Computed values

1. (001) face of silicon (2×1 structure, rest of the surface covered with H), band of the twist of GeH2 bonded to two Si (mixed with the wag of GeH2 bonded to two Si; one mode per cell) at the reacting site before the step Cl* + H* → HCl(g) (with one atom from each of two neighbouring top atoms that aren't dimerised (GeH-Cl and GeH-H); each site atom also has an outer H), A_cell = 2.4 nm²: DFT-PBEsol (remark: not checked against measurements) infrared intensity (per cell, field normal to the surface) 0.0 km/mol